Simulation summary

## Ga5AlAs5Sb (space group Cm), S substituting for Sb, 1 in 4
HSE06 results
calculated widest gap in the density of states around E_F: 1.198 eV
calculated energy gap between occupied and unoccupied states: 0.000 eV